{"compound": "LaFeSe3", "space_group": "Pm-3m", "method": "PBE", "formation enthalpy [eV atom⁻¹]": -0.9}
{"compound": "NaFeHf2O6", "space_group": "Amm2", "method": "PBEsol", "remark": "not the ground state", "formation enthalpy [eV atom⁻¹]": -2.5}